Calculated properties

crystal	space group	case	functional	remark	result
SrCaRhGa	R3m	-	PBEsol	doubtful	mean carrier speed at the Fermi energy 3.914 10⁵ m/s
rhombohedral Sc2Pd3Sn2	R3m, no. 160	(11-20) surface, 6.8 Å thick film	r2SCAN+SOC	-	work function φ 4.0 eV
ScIrGa2	-	film with its surfaces parallel to the (110) planes, with a thickness of about 8 Å, orientation given in the ordered crystal's own axes	mBEEF	-	electronic DOS in a window of about ±0.2 eV centered on the Fermi energy 0.585 states/eV per atom
IrPtSn4	P4/mmm	(101) surface, 14.8 Å film	r2SCAN+rVV10	-	work function φ 4.4 eV
tetragonal BaRh2Zn2	I4/mmm, no. 139	-	optPBE-vdW	-	electronic DOS in a window of about ±0.4 eV centered on the Fermi energy 0.561 states/eV per atom
Pd2AuIn2	P4/mbm	(100) surface, 3.7 Å film	r2SCAN	-	average nearest-neighbor distance ⟨dNN⟩ 2.725 angstrom; slab thickness between the outermost nuclei 2.659 angstrom; minimum interatomic distance 2.718 angstrom
KLiS	-	film with its surfaces parallel to the (100) planes, ca. 13 Å thick, outermost potassium exchanged for rubidium	HSE06	-	computed Eg (direct) 3.262 eV
monoclinic Sr2InTaO6	C2/m, no. 12	V_Sr⁰ center, 30-atom simulation cell	PBEsol	-	total magnetic moment per cell 2 μB; largest local spin magnetic moment μ_spin 0.196 μB
triclinic Cs2Bi2O5	P1, no. 1	-	PBEsol	-	isotropic Poisson ratio (VRH) 0.329; polycrystalline longitudinal sound velocity 2.504 km/s; polycrystalline transverse sound velocity 1.265 km/s; ΘD (elastic) 147.8 K
stannite Cu2ZnGeS4	I-42m, no. 121	Rh_Cu center, 1 out of 8	r2SCAN	-	a 5.267 angstrom; unit-cell edge length c 10.77 angstrom; average distance from the dopant site to its 4 nearest neighbors 2.345 angstrom; change in average atomic volume 0.850 %
orthorhombic ScZnIn2	Cmcm, no. 63	V_Zn⁰ center, 32-atom simulation cell	HISS	-	electronic DOS in a window of about ±0.4 eV centered on the Fermi energy 0.346 states/eV per atom
WMo3Se6Te2	Cm	Bi substituting for Se (site 1 of 3), 1 in 12	optB88-vdW	doubtful: it includes the strain energy of another functional's geometry	substitution energy 2.0 eV
Fe9Ge	C2/m	-	HSE06	doubtful: it includes the strain energy of another functional's geometry	formation enthalpy 0.0 eV/atom
hexagonal ScIrSn	P-62m, no. 189	(10-10) surface, 19.5 Å thick film	vdW-DF-cx	doubtful: it includes the strain energy of another functional's geometry	surface energy σ 1.8 J/m^2
trigonal Fe2Co	P-3m1, no. 164	(11-20) surface, 7.9 Å thick film	PBEsol	-	magnetization M 2.3 μB per atom
rhombohedral CsRb2Au3As2	R-3m, no. 166	-	HSE06	-	elastic stiffness c44 9.85 GPa; isotropic Poisson ratio (VRH) 0.307; polycrystalline longitudinal sound velocity 2.091 km/s; polycrystalline transverse sound velocity 1.103 km/s; ΘD (elastic) 115.9 K